Computed values

Crystal  Symmetry  Theory  Spin-orbit-induced spin splitting in the valence band [meV]  Magnitude of the conduction-band spin splitting [meV]
C14H14N4O4Zn  Cc  r2SCAN with spin–orbit coupling  0.00  0.00